Q: What does HSE06 give for a (111)-oriented Rb₂PoBr₆ surface in Fm-3m (6.2 Å thin film)?
A: The mean distance to the nearest neighbour is 2.942 Å, the distance between the film's outermost nuclei is 3.166 Å and the shortest distance between two atoms is 2.761 Å.

Q: What does HSE06 give for a neutral N vacancy (V_N) (site 2 of 2) in In₄N₂PAs in P3m1 (32-atom host supercell)?
A: The density of states within about 0.4 eV of the Fermi level is 0.124 states/eV per atom.

Q: What does r²SCAN give for a neutral O vacancy (V_O) in PbO in I4/m (24-atom supercell, Pb-rich conditions) (remark: doubtful: it includes the strain energy of another functional's geometry)?
A: The formation energy is 0.95 eV.

Task: estimate the PBEsol result for the (10-10) surface of Y2PtAs2 in P63mc (14.7 Å film).
Answer: surface energy 1.48 J/m²